Calculations on a free-standing (100) slab of antipolar orthorhombic (Pbca) HfO$_{2}$ with 6 cation layers (pristine surface, indexed using lattice parameters 10.0, 5.2 and 5.0 Å) with HSE06 on r2SCAN+rVV10 geometries (remark: this method missed its lab check; the k-mesh can miss a band edge) yield an ionisation energy (from the bulk band edge, mean of both faces) of 8.73 eV.